formula; symmetry; case; functional; remark; result
bare β-Si3N4(0001); -; "C atom (in C8H12Pt; bonded to 2 H and C, and to Si of the surface) of reacted Pt(MeCp)Me3 (split into C9H15Pt (on N and Si) and H (on N)), coverage 0.67 per nm²"; r2SCAN on r2SCAN+rVV10 geometries; "the surface is metastable, as it has a lower form; other products may be lower"; "Bader atomic charge q(C) in the electronic ground state -0.62 e; Bader charge on C in the core-hole state, including the charge of the hole -1.39 e; increase in the adsorbate's Bader electron population with the core hole (an overestimate of the charge transfer) 0.26"
4H-SiC; P63mc; boron–scandium complex (B_Si–Sc_Si), 4H polytype, charge 0, on the Si site with 4 C at 1.88 to 1.89 Å, atom: C with 1 B at 1.61 Å, 1 C at 1.84 Å, 2 Si at 1.99 to 2.00 Å and 1 Sc at 2.34 Å, 1.6 Å from the defect; r2SCAN; -; "ground-state q_Bader(C) -1.97 e; shift in the QTAIM atomic charge of C from its value in the defect-free crystal 0.76 e"
hydroxylated monoclinic ZrO2(-111) surface (4.5 bridging OH/nm²); -; "C atom (bonded to 3 H and C; one of 2 alike) of intact adsorbed Ru(EtCp)2, adsorbed at a surface density of 0.75 × 10¹⁴ per cm²"; r2SCAN on r2SCAN+rVV10 geometries; -; "Bader atomic charge q(C) in the electronic ground state 0.04 e; Bader charge on C in the core-hole state, including the charge of the hole -1.09 e; increase in the adsorbate's Bader electron population with the core hole (an overestimate of the charge transfer) 0.06"